Computed values

Compound	Space group	Functional	Computed smallest direct gap [eV]
Cu3TaAs2I2	Cmm2	PW91	0.796
Bi5AsSe4Te5	P3m1	r²SCAN+D3(BJ)	0.266